wolframite-type ZnWO₄, temperature: 300, mass of: O, mass: 8.0 by Boltzmann equation in r²SCAN, with O's mass set to 8 → average lattice thermal conductivity at 300 K (BTE, r2SCAN) with the atomic mass of one element changed 5.33 W/mK, phonon thermal conductivity κph in the highest-κ direction at 300 K, from the Boltzmann equation with r2SCAN and a modified mass for one element 8.09 W/mK, r2SCAN BTE phonon thermal conductivity κph in the direction of poorest heat conduction at 300 K, with one element assigned a different mass 3.11 W/mK, κ_lat anisotropy ratio (max/min) at 300 K from the r2SCAN phonon BTE with mass substitution on a single element 2.60, κ_lat (avg., isotopically pure, 300 K, r2SCAN-BTE, mass of one element modified) 5.38 W/mK, mean relative phonon linewidth at 300 K (BTE, r2SCAN, one element's mass changed) 2.25 %